H interstitial close to the Si(001)/HfO2 interface, 0.2 Å into the Si from interface 1, the upper (001) face of Si against HfO2, bonded to 1 O at charge +1, bonded to 2 Hf at charge -1 by HSE (remark: one site in one model; its depth differs with its charge) => integrated spin density in charge state +1 0.00 μ_B, d_min of the H atom (bond to O, q = +1) 0.961 Å, IAO charge of the H atom, charge state +1 0.38 e
V_O–N complex near the a-La2O3/a-HfO2 interface, within non-crystalline HfO2, 0.5 Å from interface no. 1 by HSE (remark: one site in one model) => integrated spin density in charge state +5 0.00 μ_B, d_min of the N atom (bond to O, q = +5) 1.365 Å, IAO charge of the N atom, charge state +5 0.32 e
P on O's site in free-standing monolayer BiOCl by HSE (remark: such sites, shapes and spins missed their lab check) => total magnetic moment (spin only) in charge state -2 1 μ_B, separation between the P atom and its closest neighbour, Bi, for q = -2 2.58 Å, net Bader charge of P in the -2 charge state -0.75 e
O on N's site with added H near the interface of pseudomorphic Al0.25Ga0.75N on GaN(0001), distance from interface 1 4.2 Å, within GaN, (0001) Ga-face in contact with Al0.25Ga0.75N by HSE (remark: one site in one model; the passivant doesn't stay bonded at the defect) => integrated spin density in charge state +2 0.00 μ_B
Ag on Mo's site in free-standing monolayer 2H-MoSe2 by HSE (remark: such sites, shapes and spins missed their lab check) => total magnetic moment (spin only) in charge state +1 4 μ_B, separation between the Ag atom and its closest neighbour, Se, for q = +1 2.62 Å, net Bader charge of Ag in the +1 charge state 0.28 e, total magnetic moment (spin only) in charge state 0 5 μ_B, separation between the Ag atom and its closest neighbour, Se, for q = 0 2.64 Å, net Bader charge of Ag in the 0 charge state 0.31 e
H_i point defect near the interface of a-ZrO2 on a-Al2O3, 4.2 Å from interface 2 in a-ZrO2, bonded to 1 O for q = +1 and to 2 Zr for q = -2 by HSE (remark: one site in one model; the H stays a proton, with its electrons on the stack's own atoms) => integrated spin density in charge state 0 1 μ_B, d_min of the H atom (bond to O, q = 0) 0.964 Å, IAO charge of the H atom, charge state 0 0.39 e, maximum on-site spin moment from Hirshfeld partitioning, on Zr, charge state 0 0.44 μ_B
O vacancy with added NH near the a-HfO2/a-SiO2 interface, within non-crystalline HfO2, 0.3 Å from interface no. 1 by HSE (remark: one site in one model) => integrated spin density in charge state +1 1 μ_B, maximum on-site spin moment from Hirshfeld partitioning, on N, charge state +1 0.72 μ_B
Si-site P complexed with H in the vicinity of the Si(001)–HfSiO4 interface, depth 3.2 Å in the Si, upper (001) face against HfSiO4, interface 1 by HSE (remark: one site in one model; its depth differs with its charge) => integrated spin density in charge state +2 0.00 μ_B
interfacial N dangling bond backed by three Ga, with F added, in Al2SiO5/GaN(0001), distance from interface 2 1.2 Å, within GaN, (000-1) N-face in contact with Al2SiO5 by HSE (remark: one site in one model; the passivant doesn't stay bonded at the defect; the defect moves or rebonds away from this site; its depth differs with its charge) => integrated spin density in charge state -2 0.00 μ_B, d_min of the F atom (bond to Al, q = -2) 1.726 Å, IAO charge of the F atom, charge state -2 -0.58 e
N vacancy near the interface of pseudomorphic Al0.5Ga0.5N on GaN(0001), d = 6.1 Å from interface 2 into GaN, (000-1) N-face of GaN abutting Al0.5Ga0.5N, NN: 4 Ga by HSE (remark: one site in one model) => integrated spin density in charge state -1 0.00 μ_B, nearest Ga–Ga spacing across the vacancy for q = -1 2.67 Å
Si on C's site near the interface of SiO2 on the polar faces of 4H-SiC (model 3), 3.8 Å into the 4H-SiC from interface 1, the Si face, (0001), of 4H-SiC against SiO2, at a site bonded to 4 Si by HSE (remark: one site in one model) => integrated spin density in charge state +2 0.00 μ_B, d(Si–Si), shortest bond of the Si atom, q = +2 2.171 Å, IAO charge of the Si atom, charge state +2 0.04 e
one hydrogen atom on suspended monolayer 1H-WSe2 with a single top-side selenium vacancy, where it lands from below by HSE06-D3(BJ) on r²SCAN+rVV10 geometries => total magnetic moment 1 μ_B, largest counter-aligned local moment, magnitude within its PAW sphere 0.17 μ_B, largest site-projected magnetic moment, absolute value within its PAW sphere 0.50 μ_B, calculated electronic bandgap at the Gamma point (periodic sheet, 80 atoms) 1.11 eV
As vacancy near the interface of pseudomorphic In0.5Ga0.5P on GaAs(001), 2.1 Å deep in GaAs, measured from interface 1, 4-fold coordinated by Ga by HSE (remark: one site in one model) => integrated spin density in charge state -1 0.00 μ_B, nearest Ga–Ga spacing across the vacancy for q = -1 2.81 Å
single germanium vacancy near the boundary between SiO2 and (001) Si0.5Ge0.5 pseudomorphically strained to silicon, 9.1 Å from interface 2 on the Si0.5Ge0.5 side, at a site with 2 Ge and 2 Si nearest neighbours by HSE (remark: one site in one model) => integrated spin density in charge state -3 1 μ_B, smallest Si-Ge spacing across the vacancy for defect charge -3 3.01 Å, maximum on-site spin moment from Hirshfeld partitioning, on Si, charge state -3 0.23 μ_B
interstitial O near the interface of amorphous Al2O3 on amorphous In3GaZn2O8, 7.3 Å into the amorphous In3GaZn2O8 from interface 2, bonded to 1 In + 1 O + 1 Zn at charge +2, bonded to 2 In + 2 Zn at charge -2 by HSE (remark: one site in one model) => integrated spin density in charge state +1 1 μ_B, d(O–O), shortest bond of the O atom, q = +1 1.442 Å, IAO charge of the O atom, charge state +1 -0.54 e, maximum on-site spin moment from Hirshfeld partitioning, on O, charge state +1 0.80 μ_B
one H2 molecule on free-standing graphene with a four-atom hole (one C and its three neighbours), physisorbed by RPBE-D3(0) on r²SCAN+rVV10 geometries => total magnetic moment 0.00 μ_B